## LaAu$_2$Si$_2$ (space group I4/mmm)
DFT (PBE) results
density of states within about 0.4 eV of the Fermi level: 0.290 states/eV per atom

## ordered In$_{0.5}$Ga$_{0.5}$Se (space group P6$_3$mc), isolated sheet, 3-layer
r2SCAN+D4 results
cleavage energy: 0.2 J/m2

## (11$\bar{2}$0) In$_2$GaP$_3$ surface (space group P3m1), 6.1 Å slab
HSE06@PBE results
calculated smallest direct gap: 1.508 eV

## anatase-type ZrO2 (space group I41/amd), (001) surface, 16.2 Å film
DFT (PBE) results
ionization potential: 5.9 eV

## ScPdSb, film, in (110) orientation,, approximately 9 Å thick, indexed in the unit cell of the ordered structure
HSE06 hybrid DFT results
ionization potential: 3.9 eV

## (001) InScO$_3$ surface (space group C2/m), 13.1 Å slab
optB88-vdW results
ionization potential: 6.8 eV

## (001) SnSi$_2$O$_6$ surface (space group C2/c), 5.1 Å slab
DFT (PBEsol) results
remark: doubtful: it includes the strain energy of another functional's geometry
surface energy: 1.6 J/m2

## MgNi$_2$O$_4$ (space group I4$_1$/a), $\mathrm{In_{Mg}}$ center, 1/4 substitution
DFT-LDA results
calculated gap between filled and empty levels: 0.000 eV